First-principles data

According to PET-OMat-S+D3(BJ) (machine-learned potential), Rb2ClI (110) (P4/mmm) (5.8 Å thick) has a surface energy σ of 0.22 J/m^2.
According to PBEsol, antifluorite lithium selenide (111) (3.4 Å thick) has a surface energy σ of 0.36 J/m^2.
At the MACE-MPA-0 (machine-learned potential) level, LiPt (11-20) (P-6m2) (4.1 Å thick) shows a surface energy σ of 1.51 J/m^2.
According to SevenNet-0 (machine-learned potential), CoCu (11-20) (R-3m) (5.0 Å thick) has a surface energy σ of 2.03 J/m^2.